Q: What does ωB97M-V//ωB97X-D3(BJ) give for the gas-phase dissociative ionization e⁻ + AlMe(NHMe) → AlMe + NHMe⁺ (rearranged) + 2 e⁻ (remark: not checked against measurements)?
A: The thermochemical reaction threshold ΔE(0 K) is 8.45 eV.

Task: estimate the PBE0-D3(BJ)//ωB97X-D3(BJ) result for the dissociative attachment process e + CoOF → O + CoF⁻ in the gas phase (remark: not checked against measurements).
Answer: thermochemical reaction threshold ΔE(0 K) 2.90 eV

Q: What does PBE0-D3(BJ)//ωB97X-D3(BJ) give for the dissociative attachment process e + CoFCl2 → F + CoCl2⁻ in the gas phase (remark: not checked against measurements)?
A: The thermochemical reaction threshold ΔE(0 K) is 0.43 eV.

Task: estimate the B2GP-PLYP-D3(BJ)//ωB97X-D3(BJ) result for the process YBr3(g) + e⁻ → YBr2(g) + Br⁺(g) + 2e⁻ (remark: not checked against measurements).
Answer: thermochemical reaction threshold ΔE(0 K) 16.26 eV

Task: estimate the B2GP-PLYP-D3(BJ)//ωB97X-D3(BJ) result for the gas-phase dissociative electron attachment e⁻ + GeMe3Et → GeMe3 + C2H5⁻ (remark: not checked against measurements).
Answer: thermochemical reaction threshold ΔE(0 K) 3.59 eV

Q: What does B2GP-PLYP-D3(BJ)//ωB97X-D3(BJ) give for the gas-phase dissociative ionization e⁻ + Bi(OMe)2 → Bi(OMe)⁺ + OCH3 + 2 e⁻ (remark: not checked against measurements)?
A: The thermochemical reaction threshold ΔE(0 K) is 9.76 eV.

Q: What does B2GP-PLYP-D3(BJ)//ωB97X-D3(BJ) give for the dissociative attachment process e + AlClBr2 → Cl + AlBr2⁻ in the gas phase (remark: not checked against measurements)?
A: The thermochemical reaction threshold ΔE(0 K) is 2.41 eV.

Task: estimate the PBE0-D3(BJ)//ωB97X-D3(BJ) result for the fragmentation of gaseous Al(NCO) into Al⁻ and NCO upon electron attachment (remark: not checked against measurements).
Answer: thermochemical reaction threshold ΔE(0 K) 4.68 eV

Task: estimate the CCSD(T)//ωB97X-D3(BJ) result for the gas-phase ion-pair formation e⁻ + PbCl → Pb⁺ + Cl⁻ + e⁻ (remark: not checked against measurements).
Answer: thermochemical reaction threshold ΔE(0 K) 6.69 eV

Q: What does B2GP-PLYP-D3(BJ)//ωB97X-D3(BJ) give for the gas-phase ion-pair formation e⁻ + FeCp(CO)2 → Fe(CO)2⁺ + Cp⁻ + e⁻ (remark: not checked against measurements; spin-contaminated)?
A: The thermochemical reaction threshold ΔE(0 K) is 8.99 eV.

Task: estimate the r2SCAN-D4//ωB97X-D3(BJ) result for the gas-phase electron-impact dissociative ionization e + GaH3(CO) → GaH2(CO)⁺ + H + 2e (remark: not checked against measurements).
Answer: thermochemical reaction threshold ΔE(0 K) 10.04 eV

Task: estimate the ωB97M-V//ωB97X-D3(BJ) result for the gas-phase electron-impact dissociative ionization FeCl(CO)4 + e⁻ → CO⁺ + FeCl(CO)3 + 2e⁻ (remark: not checked against measurements; a ground state's spin is unsure).
Answer: thermochemical reaction threshold ΔE(0 K) 15.07 eV